Simulation summary

Crystal & Space group & Case & Method & Result \\
\hline
Sc$_3$Ru$_2$Tl & P4/mmm & on the lattice of Sc3Ru2Al & SG4 & density of states within about 0.2 eV of the Fermi level 0.412 states/eV per atom \\
MoCrN & P4/nmm & on the lattice of NbCrN & HSE06 & density of states within about 0.2 eV of the Fermi level 0.344 states/eV per atom \\
Sr2Cu2Al & Immm & on the lattice of Sr2Zn2Al & HSE12s & density of states within about 0.2 eV of the Fermi level 0.506 states/eV per atom \\
Ta$_2$Nb$_3$W & R$\bar{3}$m & - & HSE06 & density of states within about 0.2 eV of the Fermi level 0.218 states/eV per atom; shear modulus (Hill average) 87.69 GPa; Young's modulus (Hill average) 231.8 GPa; elastic constant C11 319.5 GPa; elastic constant C12 149.4 GPa; elastic constant C13 169.2 GPa \\
La2Co4Sb3As & Amm2 & - & PBEsol & density of states within about 0.2 eV of the Fermi level 0.619 states/eV per atom; spin polarisation near the Fermi level -30.83 %; largest spin moment on one atom 0.809 μB \\
InAu$_2$Sb & Pm & +1.5% uniaxial strain along [010] & PBEsol & density of states within about 0.2 eV of the Fermi level 0.395 states/eV per atom; mean Fermi velocity 9.064 10⁵ m/s; energy relative to the unstrained cell 0.785 meV/atom; uniaxial stress, positive in tension 0.570 GPa \\
IrRh & R$\bar{3}$m & - & HISS+SOC & density of states within about 0.2 eV of the Fermi level 0.696 states/eV per atom; mean Fermi velocity 7.789 10⁵ m/s \\
Y$_2$ScMg & P4mm & - & r2SCAN & density of states within about 0.2 eV of the Fermi level 1.369 states/eV per atom; mean Fermi velocity 1.959 10⁵ m/s; Drude plasma energy (mean over directions) 2.547 eV; Drude plasma energy (in the basal plane) 2.614 eV; Drude plasma energy (along c) 2.407 eV; resistivity times mean free path, ρλ (mean over directions) 18.56 10⁻¹⁶ Ω m² \\
RuTi$_3$CN & Amm2 & - & r2SCAN & density of states within about 0.2 eV of the Fermi level 0.728 states/eV per atom \\
BaLa$_2$Fe & R3m & - & HSE06 & density of states within about 0.2 eV of the Fermi level 0.791 states/eV per atom; mean Fermi velocity 2.817 10⁵ m/s \\
TiCuIn & P6$_3$/mmc & - & HSE06 & density of states within about 0.2 eV of the Fermi level 0.514 states/eV per atom; shear modulus (Hill average) 58.93 GPa; Young's modulus (Hill average) 150.7 GPa; Poisson's ratio (Hill average) 0.279; longitudinal speed of sound in a polycrystal 5.054 km/s; transverse speed of sound in a polycrystal 2.800 km/s \\
V$_2$Cu$_3$Zn & P4/mmm & - & PBEsol+SOC & density of states within about 0.2 eV of the Fermi level 0.890 states/eV per atom \\